Computed values

gaseous Mo(NtBu)(NMe2), name: (tert-butylimido)(dimethylamido)molybdenum
functional: ωB97X-D3(BJ)
smallest molybdenum–nitrogen internuclear separation (central atom to ligand): 1.729 Å
longest center-to-ligand Mo–N distance: 1.971 Å
N–Mo–N valence angle: 140 degrees

gaseous Si(vinyl)⁻, triplet, anion of: vinylsilicon
functional: ωB97X-D3(BJ)
net Hirshfeld charge on the Si atom: -0.55 e
q_Hirshfeld(vinyl): -0.45 e
Hirshfeld atomic spin population of silicon: 1.62
sum of Hirshfeld atomic spin populations over the vinyl ligand: 0.39

tetragonal (P42/nmc) HfO2 with Lu on 3.12% of the cation sites and Ta on 3.12% of the cation sites, stress-free, one quasi-random Hf30LuTaO64 cell
functional: HSE06 on r²SCAN+rVV10 geometries
remark: the same calculation in r2SCAN+rVV10 missed its lab check
total energy relative to the ferroelectric orthorhombic phase (Pca21): 70.6 meV per formula unit

reaction C2H2* → 2 CH* on Si-terminated C54-TiSi2(111)
functional: harmonic transition-state theory on RPBE//rev-vdW-DF2
log10(k_f/s⁻¹) at 200 °C: -0.9
log10(k_f/s⁻¹) at 300 °C: 1.6
log10(k_f/s⁻¹) at 400 °C: 3.3
log10(k_rev/s⁻¹) at 300 °C, per site at unit coverages: 4.0
log10 of the probability of reaction per surface impingement from the gas at 300 °C: -0.3

short-circuited IrAl/PbTiO3/IrAl (001) heterostructure with Ir-terminated IrAl and with PbTiO3 in the tetragonal P4mm phase, 17 cation planes thick, ending in PbO, CsCl-type IrAl strained to fit the film, abrupt single-domain model, at the interface that the polarization points away from
functional: r²SCAN+rVV10
remark: not checked against measurements; the electrode is strained by up to 8.3%
2D density of O(film)···Ir(electrode) close contacts: 6.6 per nm²
closest O(film)···Ir(electrode) contact: 1.94 Å
average O–Ir contact length (O in the film, Ir in the electrode): 1.94 Å
2D density of Pb(film)···Ir(electrode) close contacts: 6.6 per nm²
closest Pb(film)···Ir(electrode) contact: 2.73 Å
average Pb–Ir contact length (Pb in the film, Ir in the electrode): 2.73 Å

three-step thermal Ru ALD (Ru(DMBD)(CO)3 → HI → H2) on Ru(0001), doses: 10 Pa for 2 s then 100 Pa for 10 s then 100 Pa for 10 s, with 5 s purges, dmbd: 2,3-dimethylbutadiene
functional: a mean-field microkinetic model on r²SCAN+rVV10//rev-vdW-DF2 (worse than guessing on published processes)
remark: this model missed its lab check; the model has no sink for the precursor's carbon, so any that stays limits growth; no growth of Ru, with solid C favoured; that may be false, as this functional puts deposition too far uphill; not yet steady
net Ru deposition per ALD cycle at 100 °C: 0.0076 atoms/nm²

amorphous Ga2O3, Ga atom (bonded to 5 O; 2.95 Å from the defect) at interstitial H (charge -1; as a hydroxyl; nearest metals Ga at 2.4 Å, Ga at 2.4 Å, Ga at 2.8 Å, Ga at 3.0 Å and Ga at 3.3 Å)
functional: DFT (r2SCAN)
remark: not checked against measurements; a learned potential made the glass; metals trap two of the electrons, and in HSE06 such forms are almost never as stable as charge +1; includes a lasting rearrangement of the glass; without the cell's charged background, about 0.2 eV higher per unit of positive charge; with the core hole its sign may differ
ΔE_B(Ga 1s, initial state) with respect to the pristine-film Ga average: 0.01 eV
Ga 1s binding energy shift without final-state effects, relative to the same atom in the absence of the defect: -0.06 eV

gas-phase dissociative electron attachment e⁻ + SiMe3(NHMe) → SiMe3⁻ + NHMe
functional: r²SCAN-D4//ωB97X-D3(BJ)
remark: not checked against measurements
E_th (thermochemical, 0 K): 3.32 eV

near-interface trivalent carbon defect (C in place of a top-layer Si, bound to three C) in model 4 of the polar-face SiO2/4H-SiC stack, 0.9 Å into the 4H-SiC from interface 1, the Si face, (0001), of 4H-SiC against SiO2, total charge +1, reaction: C-H + H in a bond of the channel → bare C + H2
functional: r²SCAN + transition-state theory with a kT/h prefactor
remark: one path at one site in one model; the bonds that change differ from those named; the same calculation in HSE06 missed its lab check
decadic logarithm of the ZPVE-corrected rate constant of the reverse reaction in s⁻¹ at 125 °C: -0.4
decadic logarithm of the ZPVE-corrected rate constant of the reverse reaction in s⁻¹ at 400 °C: 5.3

substrate-free ultrathin film of anatase-type TiO2 (parent space group I41/amd, (101) orientation, 4 cation layers), 2×1 in-plane cell, uptake of 4 HF per face per 39 Å²
functional: PBEsol on r²SCAN+rVV10 geometries
remark: not checked against measurements; these methods wrongly put other TiO2 phases below rutile
excess energy over bulk rutile (space group P42/mnm) and isolated HF at 0 K: -401.0 meV per cation
total energy of the uncleaved crystal relative to that of bulk rutile (space group P42/mnm): -63.4 meV per cation

zinc blende AlN with Ca on 12.5% of the cation sites and Hf on 12.5% of the cation sites, stress-free, one quasi-random Al36Ca6Hf6N48 cell
functional: DFT (r2SCAN)
remark: not checked against measurements
a-axis length: 4.548 Å

3C-SiC in F-43m, interstitial C, 3C polytype, charge +1, spin 1/2, about D2 symmetry, nucleus: C with 4 Si at 1.84 to 1.90 Å, 2.79 Å from the atom with the most spin, mean of 4 alike
functional: hybrid DFT (HSE06)
A_iso(¹³C): 20.4 MHz
dipolar part of the ¹³C hyperfine interaction, (A∥ − A_iso)/2: 3.47 MHz
local spin population from Voronoi analysis: 0.034 electrons
N_s↑ − N_s↓ in the atom's PAW sphere: 0.003 electrons
p-orbital spin population in the atom's PAW sphere: 0.017 electrons

wurtzite AlN in P6_3mc, #186, (Vac_N + O_N) complex, charge +1, spin 1/2, about Cs symmetry, nucleus: N with 4 Al at 1.88 to 1.90 Å, 3.56 Å from the atom with the most spin, mean of 2 alike
functional: hybrid DFT (HSE06)
p-orbital spin population in the atom's PAW sphere: 0.015 electrons

surface decomposition of CH3CHCH2* to CH3CCH2* + H* on the Al termination of RuAl(100)
functional: rev-vdW-DF2
remark: not checked against measurements
reaction energy at infinite separation of the adsorbed species: 0.47 eV

gas-phase dissociation ZnEt2(NH3) → ZnEt(NH3) + C2H5
functional: r²SCAN-D4//ωB97X-D3(BJ)
remark: not checked against measurements
BDE at 0 K: 2.63 eV

formation of MoO(NH)(OH)Cl* and Cl* from MoO(NH)(OH)Cl2* on the Mo/N-terminated β-Mo2N(001) slab
functional: harmonic transition-state theory on rev-vdW-DF2
remark: this method missed its lab check on barriers
log10(k_f/s⁻¹) at 200 °C: 12.1
log10(k_f/s⁻¹) at 300 °C: 12.2
log10(k_f/s⁻¹) at 400 °C: 12.3
log10(k_rev/s⁻¹) at 300 °C, per site at unit coverages: 4.1

sinoite (Si2N2O), Vac_O defect, charge -2, atom: O with 2 Si at 1.63 to 1.67 Å, 3.6 Å from the defect
functional: r²SCAN ΔSCF
remark: such values missed their lab check
O 1s core-level shift (CLS) referenced to the ideal bulk crystal: -2.02 eV
initial-state component of the oxygen 1s XPS chemical shift, referenced to the defect-free host: -1.58 eV
screening contribution to the O 1s binding-energy shift with respect to the pristine crystal: -0.44 eV

In-Ga-Zn oxide (amorphous, 2:2:1 metal atomic ratio), O atom (bonded to 1 In and 2 Ga; 2.33 Å from the defect) at interstitial H (charge +1; as a hydroxyl; nearest metals Ga at 2.5 Å, In at 2.7 Å, Ga at 2.8 Å, Zn at 2.8 Å and In at 2.9 Å)
functional: LAK on r²SCAN geometries
remark: such values missed their lab check; a learned potential made the glass; the sign means little, as η is near 1
C_Q(¹⁷O): -4.70 MHz

gas-phase dissociation SiH3(dmp)⁺ (rearranged) → SiH3 + dmp⁺ (rearranged), dmp: 3-dimethylaminopropyl
functional: ωB97M-V//ωB97X-D3(BJ)
remark: not checked against measurements
energy change on dissociation at 0 K: 0.95 eV

aqueous conversion of [MoF5(H2O)] (octahedral, doublet) to [MoF5(H2O)2] (capped trigonal prismatic, doublet), balanced with H2O(l)
functional: LC-ωPBE-D3(BJ)/SMD//B3LYP-D4 with no outer waters
remark: not checked against measurements
ΔG° at 25 °C: 37.1 kJ/mol

In-Ga-Zn oxide (amorphous, 1:1:2 metal atomic ratio), O atom (bonded to 1 In, 1 Ga and 2 Zn; 2.57 Å from the defect) at an O vacancy holding one H (charge -1; as H on metal; the missing O was bonded to 1 In, 1 Ga and 2 Zn; nearest metals Zn at 1.9 Å, Zn at 1.9 Å, In at 2.5 Å, Ga at 2.9 Å and In at 3.4 Å)
functional: LAK on r²SCAN geometries
remark: such values missed their lab check; a learned potential made the glass; it may ionize in a larger cell; metals trap two of the electrons, and in HSE06 such forms are almost never as stable as charge +1; includes a lasting rearrangement of the glass
C_Q(¹⁷O): 2.28 MHz

(Mg, Si)-codoped w-AlN with Mg on 16.7% and Si on 16.7% of cation sites, (0001) thin film under +1% biaxial strain, one quasirandom Al32Mg8Si8N48 supercell, monodomain state
functional: DFT-PBEsol
remark: not checked against measurements
elastic constant C11: 331 GPa
elastic constant C12: 115 GPa
elastic constant C13: 103 GPa
elastic constant C33: 294 GPa
elastic constant C44: 107 GPa

L10 TiAl(111) with 8.1 O atoms per nm², deposited at random and annealed, averaged over 2 configurations, surface cell area 111 Å²
functional: DFT (r2SCAN)
mean Al–O bond distance across the interface between added atoms and substrate: 1.80 Å
mean Ti–O bond distance across the interface between added atoms and substrate: 1.96 Å

a-Si3N4 with 4.3 NH2/nm² and 4.3 NH/nm², reaction [C5H7O2]* + Hf(MeCp)2Me2 → Me* + [C5H7O2]Hf(MeCp)2Me (Hf(MeCp)2Me2 = dimethylbis(methylcyclopentadienyl)hafnium) at a full inhibitor layer of acetylacetone (enol) (bound by Hacac + NH2* → C5H7O2* + NH3; 3.4 per nm²), 1.16 nm² periodic slab, gas held at 10 Pa
functional: transition-state theory on r²SCAN+rVV10
remark: not checked against measurements; from a constrained structure, not a true saddle; its edge-sharing tetrahedra may be unusually reactive; one patch of a glass that a learned potential made; the final products' energy is unknown; the slab has a lower form; with estimated vibrations
log10(net TOF / s⁻¹) at 150 °C, without competing reactions: -46.2
log10(net TOF / s⁻¹) at 250 °C, without competing reactions: -38.0
log10(net TOF / s⁻¹) at 350 °C, without competing reactions: -32.4

the gas-phase dissociative electron attachment e⁻ + NbCl → Nb⁻ + Cl
functional: ωB97M-V//ωB97X-D3(BJ)
remark: not checked against measurements; an atom's spin-orbit lowering may be too small
E_th (thermochemical, 0 K): 3.83 eV

[Zn(C2H3N3)(H2O)5]2+ = [Zn(C2H2N3)(H2O)5]+ + H+ (aqueous), ligand, in any protonation state: 1,2,4-triazole
functional: PBE0-D3(BJ)/SMD//B3LYP-D4 with no outer waters and a literature proton hydration energy
remark: the same calculation in ωB97M-V/SMD missed its lab check; the method's mean absolute error on like measurements is 4.1 log units
pKa value at 25 °C: 8.4

In-Ga-Zn oxide (amorphous, 1:1:4 metal atomic ratio), O atom (neighbours Zn at 1.95 Å (which has 5 O), Zn at 2.02 Å (4 O), Zn at 2.05 Å (4 O), In at 2.09 Å (5 O)), undefected host, quenched structure no. 3, broadening width 1 eV, energies corrected to reproduce the experimental peak in ZnO
functional: r²SCAN with half a core hole
remark: such values missed their lab check; a learned potential made the glass
O K-edge absorption onset at a cross section of 0.25 Mb: 531.81 eV
O K-edge absorption centroid position in the 528–548 eV window: 538.89 eV
E_peak (O K-edge XAS, peak 1 of 3): 535.2 eV
O K-edge absorption peak energy (2nd of 3 peaks): 538.9 eV
O K-edge XAS peak energy E_peak (3rd of 3): 541.8 eV

In-Ga-Zn oxide (amorphous, 3:1:1 metal atomic ratio), O vacancy (charge +1; the missing O was bonded to 2 In, 1 Ga and 1 Zn; nearest metals Ga at 1.6 Å, In at 2.2 Å, In at 2.3 Å, Zn at 2.6 Å and Ga at 3.2 Å)
functional: HSE06 on r²SCAN geometries
remark: not checked against measurements; a learned potential made the glass; the structure isn't a minimum in HSE06; it may ionize in a larger cell; this form is never the stable one in HSE06
overall ESR hyperfine broadening from In, Ga and H nuclei (standard deviation σ): 95.1 mT
overall ESR hyperfine broadening from In, Ga and H nuclei (standard deviation σ, single dominant nucleus excluded): 34.1 mT
spin participation number divided by the number of atoms in the cell (N ≈ 170): 0.037

amorphous InGaZnO4, O atom (neighbours Zn at 1.87 Å (which has 4 O), In at 2.08 Å (5 O), In at 2.16 Å (6 O), Zn at 2.32 Å (4 O); 2.36 Å from the defect) at an O vacancy holding two H (charge +1; as two H on metals; the missing O was bonded to 2 In, 1 Ga and 1 Zn; nearest metals Ga at 2.1 Å, In at 2.2 Å, Zn at 2.3 Å, In at 2.5 Å and Zn at 3.2 Å)
functional: HSE06 on r²SCAN geometries
remark: a learned potential made the glass; the structure isn't a minimum in HSE06; this form is never the stable one in HSE06
N_s↑ − N_s↓ in the atom's PAW sphere: 0.007 electrons
p-orbital spin population in the atom's PAW sphere: 0.179 electrons

Bi3Ba in Pm-3m, #221, geometry optimized at the r²SCAN level
functional: LAK + Boltzmann transport with a constant mean free path
remark: not checked against measurements; without dispersion, so weakly bound layers or chains may lie too far apart; the lattice has imaginary phonons at 295 K in one or more functionals
transverse Lorentz-force magnetoresistance Δρ/ρ (mean over three axes, B × MFP = 100 T nm): 2.1 %
transverse Lorentz-force magnetoresistance Δρ/ρ (mean over three axes, B × MFP = 1000 T nm): 46 %
longitudinal Lorentz-force magnetoresistance Δρ/ρ_0 (three-axis mean, B × mean free path = 100 T nm): 0.90 %
longitudinal Lorentz-force magnetoresistance Δρ/ρ_0 (three-axis mean, B × mean free path = 1000 T nm): 16 %

gaseous IrO2⁺, singlet, cation of: iridium dioxide
functional: ωB97X-D3(BJ)
zero-point energy E_ZP: 0.146 eV

H-terminated Ge(111) (one H per surface Ge atom), etch step (*Ge)GeHCl2 + HF(g) → *GeH + GeHCl2F(g) (HF breaking the last Ge-Ge back bond), lateral cell size: 1.25 nm²
functional: RPBE//r²SCAN+rVV10
remark: r2SCAN+rVV10 missed its lab check on barriers
forward barrier from the adsorbed state: 1.98 eV
saddle-point energy relative to the separated-reactant asymptote: 1.93 eV
activation energy of the reverse reaction starting from the adsorbed products: 1.82 eV